At the Boltzmann equation in r2SCAN+rVV10, with Mg's mass set to 200.6 level, MgHgTe<sub>2</sub> in #160 (temperature: 300, mass of: Mg, mass: 200.6) shows an average lattice thermal conductivity at 300 K (BTE, r2SCAN) with the atomic mass of one element changed of 1.50 W m⁻¹ K⁻¹, a r2SCAN Boltzmann-transport lattice thermal conductivity κ<sub>l</sub> along the best-conducting direction at 300 K after mass substitution on one element of 1.52 W m⁻¹ K⁻¹, a lattice thermal conductivity along the least conductive direction at 300 K (BTE, r2SCAN, one element's atomic mass modified) of 1.45 W m⁻¹ K⁻¹, a ratio of maximum to minimum directional lattice thermal conductivity at 300 K from the Boltzmann transport equation with r2SCAN and an altered atomic mass for one element of 1.05, a κ<sub>lat</sub> (avg., isotopically pure, 300 K, r2SCAN-BTE, mass of one element modified) of 1.52 W m⁻¹ K⁻¹ and a mean phonon Γ/ω at 300 K (r2SCAN BTE, atomic mass of one species altered) of 4.20 %. According to r²SCAN, the (201) surface of Hf<sub>2</sub>NbSi<sub>2</sub> in #127 has a work function of 4.29 eV. According to r²SCAN, scheelite-type TlReO<sub>4</sub> has a highest zone-centre vibrational wavenumber excluding the longitudinal-optical (LO) shift of 987 1/cm, a wavenumber of the most intense Raman band in the 120–400 cm⁻¹ region of 338 1/cm, a Raman scattering efficiency of the strongest peak in the 120–400 cm⁻¹ range of 208.3 10⁻⁹ per cm and steradian, an area of the dominant Raman band in the 120–400 cm⁻¹ window normalised to the whole-spectrum area of 15 % and a combined scattering efficiency of all Raman peaks from 120 to 400 cm⁻¹ (longitudinal optical phonons omitted) of 420.8 10⁻⁹ per cm and steradian. According to r2SCAN+U, Cu<sub>2</sub>(PO<sub>4</sub>)F in #15 has a bulk modulus K of 139 GPa. At the r2SCANh level, Ba<sub>3</sub>TeO<sub>6</sub> in #148 (remark: without LO-TO splitting) shows a highest phonon wavenumber at q = 0 (without LO–TO splitting) of 717 1/cm. At the r²SCAN level, the (100) surface of Ti<sub>6</sub>Rh<sub>7</sub>Al<sub>16</sub> in #225 shows a surface energy of 1.97 J/m². According to ensemble Monte Carlo (on r2SCAN's valleys corrected by HSE06), MgGa<sub>2</sub>SnN<sub>4</sub> in #31 (bands: hse06, direction: fastest, kelvin: 300, field: 300, length: 50) has an electron peak velocity v<sub>peak</sub> of 3.18 10⁷ cm/s, an E-field to attain 90% of max. electron velocity of 120 kV/cm, a threshold field E<sub>th</sub> for peak electron velocity of 170 kV/cm, a percentage fall in electron velocity from its maximum on doubling the field of 31 %, a drift velocity of electrons in an electric field of 300 kV/cm of 2.46 10⁷ cm/s and a mean electron energy ⟨E⟩ (F = 300 kV/cm) of 1.309 eV. According to r²SCAN, the (310) surface of Mg4AgZn in I422 has a surface energy of 0.91 J/m².